Calculated properties

Within r2SCAN+rVV10, C$_{10}$H$_{11}$N$_{3}$O (No. 9) is found to have an electron effective mass at 8° from the c axis of 2.6 m0, a conduction-band effective mass along b of 14 m0 and an electron effective mass m* along a direction tilted 8° from the reciprocal axis a* of 33 m0.
Li$_{11}$TiP$_{5}$ (No. 8) was studied in DFT-r2SCAN, where its conduction-band effective mass along b equals 0.77 m0, its electron effective mass at 2° from the c axis equals 3.0 m0 and its electron effective mass m* along a direction tilted 2° from the reciprocal axis a* equals 8.9 m0.
K$_{2}$DyBiSe$_{4}$ (No. 10) was studied in r2SCAN+rVV10, where its conduction-band effective mass along b equals 0.20 m0, its electron mass 6° off the a-axis equals 0.42 m0 and its m$_{e}$* (6° from c*) equals 1.8 m0.
Within r2SCAN+rVV10, Cu$_{3}$PdCl$_{8}$ (No. 12) is found to have a conduction-band effective mass along b of 6.8 m0 and an effective electron mass in the c direction of 32 m0.
Within DFT-r2SCAN, Na$_{2}$MnZr$_{2}$S$_{6}$ (No. 12) is found to have a conduction-band effective mass along b of 0.68 m0, an electron effective mass m* along a direction tilted 18° from the reciprocal axis a* of 0.96 m0 and an electron effective mass at 18° from the c axis of 2.4 m0.
Within r2SCAN+U, BaNi3FeO8 (C2/m) is found to have a conduction-band effective mass along b of 1.4 m0 and an electron effective mass along the a axis of 1.6 m0.
RbSbTe$_{2}$ (No. 166) was studied in r2SCAN+rVV10, where its ab-plane effective electron mass equals 0.13 m0 and its effective electron mass in the c direction equals 1.1 m0.
NbF$_{5}$ (niobium pentafluoride) (No. 62) was studied in r2SCAN+rVV10, where its conduction-band effective mass along b equals 1.6 m0.
Within r2SCAN+rVV10, Ba$_{3}$Mg$_{2}$Bi$_{4}$ (No. 12) is found to have a conduction-band effective mass along b of 0.44 m0, an electron effective mass along an axis tilted 7 degrees from [10−1] of 0.63 m0 and an electron effective mass along an axis tilted 14 degrees from [101] of 2.9 m0.
Within DFT-r2SCAN, antiferroelectric lead magnesium tungstate is found to have a conduction-band effective mass along b of 1.4 m0, an effective electron mass in the c direction of 2.1 m0 and an electron effective mass along the a axis of 5.1 m0.
K$_{2}$Cd$_{2}$PoO$_{6}$ (No. 12) was studied in DFT-r2SCAN, where its conduction-band effective mass along b equals 0.47 m0, its electron mass 6° off the a-axis equals 0.48 m0 and its m$_{e}$* (6° from c*) equals 0.71 m0.
KAgPO4 (Pna21) was studied in DFT-r2SCAN, where its effective electron mass in the c direction equals 0.82 m0, its electron effective mass along the a axis equals 18 m0 and its conduction-band effective mass along b equals 28 m0.